Calculated properties

Calculations on Hf<sub>2</sub>NSe (R3m, no. 160) with TM yield a calculated bandgap energy of 0.00 eV.

Calculations on VZr<sub>2</sub>S<sub>3</sub>Se<sub>3</sub> (P3m1, no. 156) with DFT-HSE06 yield a largest on-site spin moment of 1.394 Bohr magnetons.

Calculations on K<sub>3</sub>La<sub>2</sub>TbS<sub>6</sub> (C2/m, no. 12) with DFT-r2SCAN yield an arithmetic mean of the Voigt and Reuss shear moduli of 25.90 GPa, a VRH Young's modulus of 64.42 GPa, a maximum phonon frequency at Γ (simulation cell) of 254.9 cm⁻¹, a largest on-site spin moment of 5.945 Bohr magnetons, a KTbS<sub>2</sub>–KLaS<sub>2</sub> mixing energy (R-3m endmembers as reference) of 5.737 meV atom⁻¹ and a ν<sub>H</sub> of 0.244.

With DFT-r2SCAN, we obtain for ordered GaP<sub>0.2</sub>As<sub>0.8</sub> (Imm2, no. 44) an enthalpy of formation of -0.47 eV/atom.

Calculations on ordered Al<sub>2</sub>Se<sub>0.5</sub>S<sub>2.5</sub> (Cm, no. 8) with r²SCAN+D3(BJ) yield a volume of 20.0 Å^3/atom.

Calculations on IrLiIn<sub>2</sub> (Fm-3m, no. 225) with M06-SX yield a N(E) within ~0.2 eV of E<sub>F</sub> of 0.269 states/eV per atom and an average Fermi velocity of 12.31 10⁵ m/s.

Calculations on Lu3Pd6AgAu2 (C2/m) with DFT-r2SCAN yield a N(E) within ~0.4 eV of E<sub>F</sub> of 0.238 states/eV per atom, a maximum phonon frequency at Γ (simulation cell) of 173.5 cm⁻¹ and a LuPd<sub>2</sub>Ag–LuPd<sub>2</sub>Au mixing energy (P4/mmm endmembers as reference) of -0.928 meV atom⁻¹.

With rev-vdW-DF2, we obtain for ScHf2Zr2 (C2/m) a N(E) within ~0.4 eV of E<sub>F</sub> of 1.416 states/eV per atom and a ScZr<sub>4</sub>–ScHf<sub>4</sub> mixing energy (I4/m endmembers as reference) of -0.912 meV atom⁻¹.

With DSH, we obtain for CdZn<sub>2</sub>In<sub>2</sub>O<sub>6</sub> (R3m, no. 160) ((11-20) plane strained biaxially by +3%) a calculated bandgap energy of 2.71 eV.

Calculations on CdHgZn2S4 (Cm) (at 4 GPa) with DFT-PBEsol yield a softest optical mode frequency at q = 0 (negative if unstable) of 20.01 cm⁻¹.

Calculations on RbNa<sub>2</sub>P (Pmmn, no. 59) (at the lattice parameters of CsNa<sub>2</sub>P) with PET-OMAD-S (machine-learned potential) yield a softest optical mode frequency at q = 0 (negative if unstable) of 50.34 cm⁻¹.

With DFT-r2SCAN, we obtain for CuAl2-type Ta<sub>2</sub>Ni ((100) plane strained biaxially by -1%) a softest optical mode frequency at q = 0 (negative if unstable) of 81.15 cm⁻¹.